Calculated properties

[r2SCAN meta-GGA] RuRhPtAl3 in Amm2: mean density of states in a window of roughly ±0.2 eV centred on EF = 0.204 states/eV per atom
[WC] PtIn2 in Fm-3m, +2.25% uniaxial strain along [110], other dimensions held: mean density of states in a window of roughly ±0.2 eV centred on EF = 0.390 states/eV per atom, avg. Fermi velocity vF = 11.11 10⁵ m/s, E_strain = 4.713 meV atom⁻¹, longitudinal stress in uniaxial tension (+) or compression (−) = 2.914 GPa
[r2SCAN+SOC] Hf2ScN in P63/mmc: mean density of states in a window of roughly ±0.2 eV centred on EF = 0.774 states/eV per atom
[BEEF-vdW] CaMgAu2Ga in I-4m2, No. 119: mean density of states in a window of roughly ±0.2 eV centred on EF = 0.495 states/eV per atom
[BEEF-vdW] WMnFeAl in F-43m, +2% biaxial strain in the (001) plane: mean density of states in a window of roughly ±0.2 eV centred on EF = 0.228 states/eV per atom, avg. Fermi velocity vF = 2.033 10⁵ m/s, E_strain = 14.08 meV atom⁻¹, mean biaxial stress (tension positive) = 8.834 GPa
[SCAN] Cu3Au-type Pt3Cd: mean density of states in a window of roughly ±0.2 eV centred on EF = 0.918 states/eV per atom
[DFT-LDA] AgNi2VS4 in P-42m, No. 111: mean density of states in a window of roughly ±0.2 eV centred on EF = 0.788 states/eV per atom, near-EF spin polarization = -54.01 %, largest single-site spin moment (m_max) = 0.540 μ_B
[r2SCAN+D3(BJ)-ATM+SOC] SrCaAu2Al2 in P-3m1, No. 164: mean density of states in a window of roughly ±0.2 eV centred on EF = 0.569 states/eV per atom
[MVS] LaRu2RhB2 in Cmmm, No. 65: mean density of states in a window of roughly ±0.2 eV centred on EF = 0.468 states/eV per atom
[WC] ZrNiCuAl in F-43m: mean density of states in a window of roughly ±0.2 eV centred on EF = 0.441 states/eV per atom, avg. Fermi velocity vF = 3.715 10⁵ m/s
[N12] Si3C2Ge in I-4m2, No. 119, -3% (100) biaxial strain: mean density of states in a window of roughly ±0.2 eV centred on EF = 0.152 states/eV per atom, E_strain = 14.95 meV atom⁻¹, mean biaxial stress (tension positive) = -4.589 GPa
[optB88-vdW] SrAuAg in P-6m2, No. 187: mean density of states in a window of roughly ±0.2 eV centred on EF = 0.329 states/eV per atom, avg. Fermi velocity vF = 7.534 10⁵ m/s, isotropic shear modulus μ (Hill approximation) = 17.45 GPa, modulus of elasticity (Hill average) = 46.77 GPa, stiffness matrix element C11 = 94.39 GPa, stiffness matrix element C12 = 67.14 GPa
[MS-B86bl] CrB-type titanium monoboride: mean density of states in a window of roughly ±0.2 eV centred on EF = 0.487 states/eV per atom, avg. Fermi velocity vF = 4.065 10⁵ m/s
[r2SCAN meta-GGA] Y2AgGe in Amm2, No. 38: mean density of states in a window of roughly ±0.2 eV centred on EF = 0.575 states/eV per atom, avg. Fermi velocity vF = 3.006 10⁵ m/s, directionally averaged bare plasma frequency = 2.534 eV, directionally averaged resistivity–mean free path product = 31.19 10⁻¹⁶ Ω m²
[DFT-LDA] Ti2SnN in R-3m: mean density of states in a window of roughly ±0.2 eV centred on EF = 0.708 states/eV per atom, avg. Fermi velocity vF = 3.809 10⁵ m/s
[DFT (PBEsol)] Sc2PdAl6 in P-3m1, No. 164, at the lattice parameters of Y2PdAl6: mean density of states in a window of roughly ±0.2 eV centred on EF = 0.515 states/eV per atom